DFT results

crystal, case, functional, remark, result
splitting of surface-bound N2O into surface-bound NO and N on the molybdenum (110) surface already carrying 2.3 ethylcyclopentadienyl ligands per square nanometer, supercell area of 1.75 nm², RPBE//rev-vdW-DF2, an adsorbed state may be short-lived; it may split as it lands, activation barrier from the adsorbed reactant 0.54 eV
splitting of surface-bound RhF3 into surface-bound RhF2 and F on the Al/Rh-terminated (110) face of RhAl already carrying 3.0 adsorbed chlorine atoms per square nanometer, supercell area of 1.01 nm², optB88-vdW//rev-vdW-DF2, the same calculation in rev-vdW-DF2 missed its lab check on clean surfaces' barriers; the saddle has no imaginary mode on a rigid slab; the saddle is mainly another motion than the bond's breaking; further bonds break past the saddle, activation barrier from the adsorbed reactant 0.38 eV; reverse activation barrier from the separately adsorbed products 0.66 eV
reaction Ru(EtCp)(dmpd)* → Ru(dmpd)* + (EtCp)* on Ru(10-15) precovered with 1.2 dmpd per nm², "1.69 nm² cell, dmpd: 2,4-dimethylpentadienyl", rev-vdW-DF2, "this method missed its lab check on clean surfaces' barriers; the barrier may be far too high, as the path may not begin at the reactant's lowest pose", activation barrier from the adsorbed reactant 0.55 eV; energy of the transition state relative to the gas-phase reactant -1.62 eV
the reaction ScCl3* → ScCl2* + Cl* on Al/Sc-terminated Al3Sc(111) precovered with 5.2 C2H5 per nm², 1.16 nm² cell, optB88-vdW//rev-vdW-DF2, "the same calculation in rev-vdW-DF2 missed its lab check on clean surfaces' barriers; the saddle has no imaginary mode on a rigid slab; the layer rearranges into a higher form than its reference, and a lower one may exist; getting through the layer probably has a higher barrier", activation barrier from the adsorbed reactant 0.67 eV; energy of the transition state relative to the gas-phase reactant -0.71 eV
reaction HI* → H* + I* on Ir(111) precovered with 1.9 (MeCp) per nm², supercell area of 1.61 nm², RPBE//rev-vdW-DF2, "the saddle is mainly another motion than the bond's breaking; the reactant is unbound in this method, so this means little", activation barrier from the adsorbed reactant 0.19 eV
cyclo[C(O)CCH2CH2CHCCH2CH2]* → cyclo[C(O)CCHCH2CHCCH2CH2]* + H* on Pt(111), -, optB88-vdW//rev-vdW-DF2, the same calculation in rev-vdW-DF2 missed its lab check, activation barrier from the adsorbed reactant 0.57 eV
CH3CH(CH2)N* → CH3CH(CH)N* + H* on Co/Si-terminated CoSi2(110), -, r²SCAN+rVV10//rev-vdW-DF2, the same calculation in rev-vdW-DF2 missed its lab check, activation barrier from the adsorbed reactant 0.47 eV
the reaction HCOOH* → COOH* + H* on Rh(111) precovered with 3.0 PF3 per nm², 1.01 nm² cell, rev-vdW-DF2, this method missed its lab check on clean surfaces' barriers, activation barrier from the adsorbed reactant 0.42 eV; reverse activation barrier from the separately adsorbed products 1.00 eV
"ligand-loss step in which adsorbed Al(CH3CH(CH2)CH3)(Cp) sheds its CH3CH(CH2)CH3 ligand, which stays adsorbed, leaving Al(Cp)*, on the Ni2Al3(10-11) surface terminated by Al", -, RPBE//rev-vdW-DF2, -, activation barrier from the adsorbed reactant 0.43 eV
"SiH3N(CH3)2* → SiH2N(CH3)2* + H* on Cl-precovered, Si-terminated tetragonal WSi2(112) (8.0 Cl/nm²)", supercell area of 1.24 nm², RPBE//rev-vdW-DF2, "the surface itself rearranges; the layer has a lower arrangement that the search missed; may include a further rebuilding of the surface; the reactant is unbound in this method, so this means little", activation barrier from the adsorbed reactant 2.30 eV
the reaction Ru(tmm)(CO)3* → Ru(tmm)(CO)2* + CO* on Al-terminated RuAl(100) precovered with 6.2 CH3 per nm², "1.61 nm² cell, tmm: trimethylenemethane", r²SCAN+rVV10//rev-vdW-DF2, the same calculation in rev-vdW-DF2 missed its lab check on clean surfaces' barriers; DFT didn't follow the whole path, "activation barrier from the adsorbed reactant 1.38 eV; energy of the transition state relative to the gas-phase reactant 0.56 eV; energy of the transition state less that on the clean surface, both relative to the gas 1.64 eV"
CH3NCHCCH2* dissociating to CH2CCHNCH2* + H* on Al/Cu-terminated θ-CuAl2(101), -, r²SCAN+rVV10//rev-vdW-DF2, the same calculation in rev-vdW-DF2 missed its lab check, activation barrier from the adsorbed reactant 1.40 eV
MoH2* dissociation to MoH* and H* on Mo/Si-terminated t-MoSi2(110), -, RPBE//rev-vdW-DF2, -, activation barrier from the adsorbed reactant 0.97 eV
elementary step cyclo[C(CH2CH3)(SiCl2)CHCHCHCH]* → (EtCp)* + SiCl2* on Ni/Si-terminated (010) NiSi in the b < a < c axis convention, -, rev-vdW-DF2, this method missed its lab check, activation barrier from the adsorbed reactant 1.14 eV
splitting of surface-bound IrCl(CO)3 into surface-bound Ir(CO)3 and Cl on the Al/Ir-terminated (110) face of IrAl already carrying 15.6 adsorbed iridium atoms per square nanometer, supercell area of 1.02 nm², rev-vdW-DF2, this method missed its lab check on clean surfaces' barriers; it may split as it lands, activation barrier from the adsorbed reactant 0.14 eV
reaction Ni(CH2CHCH2)(Cp)* → Ni(cyclo[CCHCHCHCH])(CH2CHCH2)* + H* on Al/Ni-terminated NiAl(110) precovered with 22.4 Ni per nm², supercell area of 0.94 nm², rev-vdW-DF2, "this method missed its lab check on clean surfaces' barriers; the surface itself rearranges; the program warned about an electronic state; an adsorbate's ring lies on the surface, and has nearly left its metal; an adsorbed state may be short-lived; the barrier may be too high, as the path starts above the reactants' lowest state; only an estimate, as no saddle converged", activation barrier from the adsorbed reactant 1.01 eV